DFT results

Calculations on a (001) film of La2Au4Ag3 (about 7 Å thick (on the ordered crystal's own axes), with Cu for the outermost Au) with LDA yield a WF of 3.70 eV.

Calculations on an erbium substitutional in face-centered cubic iridium (site fraction 1/27) with PBEsol (remark: doubtful) yield a net μ_spin per cell of 3.006 Bohr magnetons.

Calculations on a (101)-oriented film of ordered Ta2Ge0.5Si0.5 (~8 Å thick, outermost Ge replaced by Pd) with HSE12s+SOC yield a theoretical band gap of 0.00 eV.

With r2SCAN, we obtain for neutral hafnium on the aluminum site (HfAl) in HfFePtAl (F-43m, cubic) (pure-element reservoirs, 32-atom supercell) an E_form of 0.62 eV.